Within r2SCAN, Rb2LiAuH6 (space group I4/mmm) is found to have a compression modulus of 15 GPa.
Ta2Ir2Zn (space group P4/mbm) was studied in PBEsol, where its cell volume per atom equals 16.5 A^3/atom.
Within PBEsol, Y2Cu3Al (space group R-3m) is found to have a formation energy from the elements of -0.31 eV atom⁻¹.
MnCo4Pd4 (space group I4/mmm, #139) was studied in r2SCAN, where its magnetization M equals 1.44 μB per atom.
Within HISS, CdHgSi2P4 (space group I-4, #82) (keeping the MgHgSi2P4 lattice) is found to have a CBM effective mass of 0.38 mₑ.
NbIr (space group P4/mmm) (+2% uniaxial strain along [001], other dimensions held) was studied in PBEsol (remark: doubtful), where its strain energy per atom equals 8.265 meV/atom.
Pb3Be3S2Se4 (space group Cm, #8) was studied in DD-r2SCANH, where its computed direct band gap equals 2.237 eV and its median photon energy hν for optical transitions equals 5.453 eV.
iridium(VI) oxide (space group R-3c, #167) was studied in r2SCAN, where its average DOS within approximately ±0.2 eV of the Fermi level equals 0.455 states/eV per atom.
TiTaCr2N4 (space group Pmm2, #25) (at p = 4.5 GPa) was studied in mBEEF (remark: doubtful), where its 589 nm reflectivity equals 41.72 %, its n at 589 nm equals 1.993, its optical extinction coefficient at a wavelength of 589 nm equals 2.173, its n at 193 nm equals 2.357 and its optical extinction coefficient at a wavelength of 193 nm equals 1.646.
ordered NiGe1.5Si0.5 (space group Aem2, #39) was studied in r2SCAN, where its cell volume per atom equals 14.3 A^3/atom.
B19 TiPd (space group Pmma, #51) (uniaxial strain ∥ [001]: +1%, transverse dimensions constant) was studied in r2SCAN+SOC, where its computed E_gap equals 0.00 eV.
Ag2CdGeTe3Se (space group Cm, #8) was studied in PBEsol, where its compression modulus equals 47 GPa.